Computed values

At the r²SCAN+D4 level, HfCl [#129] shows a spin polarisation of the current, negative for the minority spin of 0.00 %, a root-mean-square Fermi velocity of 4.03 10⁵ m/s, a plasma frequency along a of 4.15 eV, a plasma frequency along b of 4.15 eV, a plasma frequency along c of 0.68 eV and a lowest plasma frequency of any direction of 0.68 eV.
At the r²SCAN+rVV10 level, PtIn [Pm-3m] shows a spin polarisation of the current, negative for the minority spin of 0.00 %, a root-mean-square Fermi velocity of 11.99 10⁵ m/s, a lowest plasma frequency of any direction of 8.23 eV, a resistivity times mean free path of 8.8 10⁻¹⁶ Ω m², a resistivity times mean free path, along the best axis of 8.8 10⁻¹⁶ Ω m² and a resistivity times mean free path, along the worst axis of 8.8 10⁻¹⁶ Ω m².